Simulation summary

## AgBi5Te2 (R3m, no. 160)
HSE06, intrinsic part, bands filled at 300 K results
spin-Hall conductivity (SHC) at the HSE06 level: 439 ħ/e S/cm
collinear spin Hall conductivity from HSE06 with spins parallel to the spin current: 123 ħ/e S/cm